* Zn$_2$SiSe$_4$ in No. 121, electron carriers: HSE06 with spin–orbit coupling Seebeck coefficient at 900 K (doping 1e+18 per cm³) -460 μV/K, Seebeck coefficient at 900 K (doping 1e+19 per cm³) -269 μV/K, Seebeck coefficient at 900 K (doping 1e+20 per cm³) -126 μV/K